Computed values

barium chromium niobium oxide Ba2CrNbO6 in P63/mmc
functional: r²SCAN+U
K_0: 149 GPa

yttrium manganese boride Y3MnB7 in Cmcm
functional: r²SCAN
K_0: 164 GPa